First-principles data

crystal & space group & case & method & remark & result \\
\hline
IrCuAl3 & P3m1 & - & PET-OMat-S (machine-learned potential) & - & frequency of the lowest Γ-point optical mode (negative values denote imaginary frequencies) 130.2 cm^-1 \\
Ti2InC & P63/mmc & at 3 GPa & PBEsol & - & frequency of the lowest Γ-point optical mode (negative values denote imaginary frequencies) 70.23 cm^-1 \\
ordered AlP0.5As0.5 & R3m & uniaxial strain ε = +3% along [0001] & PBEsol & - & frequency of the lowest Γ-point optical mode (negative values denote imaginary frequencies) 89.86 cm^-1; average high-frequency dielectric constant 9.041 \\
La2GaYO6 & R-3 & - & PBE & - & frequency of the lowest Γ-point optical mode (negative values denote imaginary frequencies) 88.02 cm^-1 \\
Sn7Si5 & Cm & - & SevenNet-0 (machine-learned potential) & - & frequency of the lowest Γ-point optical mode (negative values denote imaginary frequencies) 24.97 cm^-1 \\
HgSnCO & R3m & - & MACE-MPA-0 (machine-learned potential) & - & frequency of the lowest Γ-point optical mode (negative values denote imaginary frequencies) 38.70 cm^-1 \\
ordered Sc0.5In0.5N & R-3m & uniaxially strained by -4.5% along [0001], zero transverse strain & r2SCAN & - & frequency of the lowest Γ-point optical mode (negative values denote imaginary frequencies) 163.5 cm^-1 \\
zinc-blende InAs & F-43m & +3% biaxial strain in the (110) plane & GFN1-xTB (tight binding) & - & frequency of the lowest Γ-point optical mode (negative values denote imaginary frequencies) 211.3 cm^-1 \\
LaY4N5 & R-3m & biaxial ε_∥ = +1%, (0001) plane & PET-MAD-S 1.6 (machine-learned potential) & - & frequency of the lowest Γ-point optical mode (negative values denote imaginary frequencies) 70.82 cm^-1 \\
TaTe4 & P4/mcc & - & PET-OMAD-S (machine-learned potential) & - & frequency of the lowest Γ-point optical mode (negative values denote imaginary frequencies) 65.82 cm^-1 \\
CoSe & P63/mmc & - & PBE & - & frequency of the lowest Γ-point optical mode (negative values denote imaginary frequencies) 94.32 cm^-1 \\
Hf2SSe3 & P3m1 & +1% biaxial strain in the (0001) plane & PBE+D3(BJ) & - & frequency of the lowest Γ-point optical mode (negative values denote imaginary frequencies) 23.35 cm^-1 \\
Al3PAsSb & Cm & - & SevenNet-0 (machine-learned potential) & - & frequency of the lowest Γ-point optical mode (negative values denote imaginary frequencies) 81.29 cm^-1 \\
sphalerite-type CdTe & - & biaxial ε_∥ = +3%, (111) plane & bond-order (force field) & - & frequency of the lowest Γ-point optical mode (negative values denote imaginary frequencies) 175.6 cm^-1 \\
cubic KSnI3 & - & pressurized to 6 GPa & PBEsol & doubtful: the k-mesh, or the interpolation on it, may be too coarse & frequency of the lowest Γ-point optical mode (negative values denote imaginary frequencies) -39.43 cm^-1 \\
Ti2TaMoSi4 & Pmm2 & - & SevenNet-l3i5 (machine-learned potential) & - & frequency of the lowest Γ-point optical mode (negative values denote imaginary frequencies) 66.96 cm^-1 \\
Sc4YN5 & R-3m & - & MACE-MPA-0 (machine-learned potential) & - & frequency of the lowest Γ-point optical mode (negative values denote imaginary frequencies) 112.8 cm^-1 \\
BaPbZr2O6 & Fm-3m & - & r2SCAN & - & frequency of the lowest Γ-point optical mode (negative values denote imaginary frequencies) -140.5 cm^-1 \\
AgCuAl2 & P-3m1 & - & PBEsol & - & frequency of the lowest Γ-point optical mode (negative values denote imaginary frequencies) 119.3 cm^-1 \\
ordered In0.5Ga0.5N & P-4m2 & - & PET-OMAD-S (machine-learned potential) & - & frequency of the lowest Γ-point optical mode (negative values denote imaginary frequencies) 140.1 cm^-1 \\
Zr2Fe & I4/mcm & +0.5% uniaxial strain along [100] & PET-OMat-S (machine-learned potential) & - & frequency of the lowest Γ-point optical mode (negative values denote imaginary frequencies) 83.50 cm^-1 \\
tetragonal ZrO2 & - & uniaxial strain ε = +1% along [110] & rigid-ion Morse (force field) & doubtful & frequency of the lowest Γ-point optical mode (negative values denote imaginary frequencies) 204.0 cm^-1 \\
Sm-type Li & - & uniaxially strained by +2% along [0001], zero transverse strain & PBEsol & - & frequency of the lowest Γ-point optical mode (negative values denote imaginary frequencies) 81.12 cm^-1 \\
ordered Ge0.125Si0.875 & Pm & +1.5% [010]/[100] shear strain & PBEsol & - & frequency of the lowest Γ-point optical mode (negative values denote imaginary frequencies) 79.75 cm^-1 \\